Simulation summary

Crystal & Symmetry & Case & measured & Functional & Result \\
\hline
P2S3 & Pnma & - & - & HSE06+D3(BJ) & threshold energy for strong absorption (10 per micrometer) 2.187 eV; index of refraction at 193 nm 1.652; extinction coefficient at 193 nm 2.078 \\
N (nitrogen) & Immm & at 4.5 GPa & N2 (solid) at ambient pressure: refractive index 1.22 (4 K) & r2SCANh & threshold energy for strong absorption (10 per micrometer) 8.832 eV; power reflection coefficient at 589 nm 4.417 %; index of refraction at 589 nm 1.532; extinction coefficient at 589 nm 0.000; index of refraction at 193 nm 1.671; extinction coefficient at 193 nm 0.000 \\